With AM05, we obtain for tetragonal CsCl2 (I4/mmm) (-1.5% uniaxial strain along [100]) (remark: without LO-TO splitting) a highest optical phonon frequency at Γ of 351 cm-1.

Calculations on MgAl2Se4 (R-3m) with r2SCAN+D3(BJ) yield a volume of 23.8 Å³ per atom.